First-principles data

W2SeTe3 (space group Cm), sheet, 1 layer by rVV10 → ΔE_f 0.02 eV/atom
Ga5AlN5P (space group Cm, No. 8), neutral antisite P on the N sublattice (site 5 of 5), 36-atom host supercell, chemical potentials taken from the elemental phases by PBEsol → energy of formation 2.21 eV